| Crystal | Case | Functional | Remark | Result |
|---|---|---|---|---|
| (0001)-oriented α-quartz (SiO2) with 9.7 × 10¹⁴ geminal surface hydroxyls per cm² | etch step (*O)2SiF2 + Cl2(g) → (*O)SiClF2 + *OCl (Cl2 breaking the Si-O back bond), lateral cell size: 1.44 nm² | RPBE//r2SCAN+rVV10 | not checked against measurements; a ligand bridges two atoms, which the equation doesn't show | ΔE_rxn from isolated reactants to product 2.81 eV |
| reaction Hacac* → acac* + H* on Al-terminated RuAl(100) | Hacac: acetylacetone (enol), acac: acetylacetonate | rev-vdW-DF2 | not checked against measurements | ΔE of reaction with adsorbates at infinite separation -0.04 eV |
| splitting of chemisorbed SiH2F into adsorbed SiH2 and a fluorine adatom on Si-terminated CoSi2(111) | - | rev-vdW-DF2 | not checked against measurements | ΔE of reaction with adsorbates at infinite separation 0.12 eV |
| amorphous HfO2 with 6.7 OH/nm² | reaction O-H* + Hf(NMe2)4 → O-Hf(NMe2)3* + HNMe2 (Hf(NMe2)4 = tetrakis(dimethylamido)hafnium) at a full inhibitor layer of methoxytrimethylsilane (bound by SiMe3(OMe) + H* → SiC3H9* + CH4O; 2.5 per nm²), 1.19 nm² periodic slab model | ωB97M-V//r2SCAN+rVV10 | not checked against measurements; a surface atom is drawn up, over an unknown barrier; one patch of a glass that a learned potential made | ΔE, separated reactants → adsorbed products -0.68 eV; overall reaction energy, separated reactants to separated products -0.17 eV |
| amorphous Al2O3 with 7.2 OH/nm² | reaction [C5HF6O2]* + Mo(CO)6 → [C5HF6O2]Mo(CO)5* + CO at a full inhibitor layer of hexafluoroacetylacetone (enol) (bound by Hhfac + OH* → C5HO2F6* + H2O; 2.7 per nm²), 1.11 nm² periodic slab model | r2SCAN+rVV10 | not checked against measurements; one patch of a glass that a learned potential made; the slab has a lower form | ΔE, separated reactants → adsorbed products 0.87 eV; overall reaction energy, separated reactants to separated products 1.03 eV |
| splitting of chemisorbed HF into fluorine and hydrogen adatoms on Mo(110) pre-covered by fluorine at 7.1 atoms/nm² | periodic surface cell of 1.12 square nanometres | r2SCAN+rVV10//rev-vdW-DF2 | not checked against measurements; the layer rearranges into a higher form than its reference, and a lower one may exist; an adsorbed state may be short-lived | ΔE of reaction with adsorbates at infinite separation -1.28 eV |
| reaction Ru(tmm)(CO)* → Ru(tmm)* + CO* on Ru(0001) | tmm: trimethylenemethane | r2SCAN+rVV10//rev-vdW-DF2 | this method puts whole depositions too far uphill | ΔE of reaction with adsorbates at infinite separation 0.20 eV |
| amorphous Ta2O5 with 4.7 OH/nm² | reaction Hf(NEtMe)4 → Hf(NEtMe)3* + NEtMe* (Hf(NEtMe)4 = tetrakis(ethylmethylamido)hafnium), 1.27 nm² periodic slab model | ωB97M-V//r2SCAN+rVV10 | not checked against measurements; one patch of a glass that a learned potential made; other bonds change too; the slab has a lower form | ΔE_rxn (separated reactants → adsorbed products, surface annealed) -1.81 eV |
| HCOOH(ads) → CHOH(ads) + O(ads) on the Cu(111) surface | - | rev-vdW-DF2 | not checked against measurements | ΔE of reaction with adsorbates at infinite separation 1.61 eV |
| the reaction cyclo[CH(SiH2)CHCHCHCH]* → (Cp)* + SiH2* on Sc/Si-terminated ScSi(010) (axes c < a < b) | - | rev-vdW-DF2 | not checked against measurements; the program warned about an electronic state | ΔE of reaction with adsorbates at infinite separation -0.85 eV |
| loss of a C atom from CH3N(C)CH2CH2N* to the Al/Ni-terminated NiAl(110) surface, leaving CH3NCH2CH2N* + C* | - | r2SCAN+rVV10//rev-vdW-DF2 | not checked against measurements | ΔE of reaction with adsorbates at infinite separation 0.02 eV |
| amorphous TiO2 with 4.1 OH/nm² | reaction [C4H10O3P]H* + HfCl4 → [C4H10O3P]HfCl3* + HCl at a full inhibitor layer of butylphosphonic acid (bound by BuPO3H2 + OH* → PC4H10O3* + H2O; 3.4 per nm²), 1.46 nm² periodic slab model | HSE06-D3(BJ)//r2SCAN+rVV10 | not checked against measurements; one patch of a glass that a learned potential made | overall reaction energy, separated reactants to separated products -0.86 eV |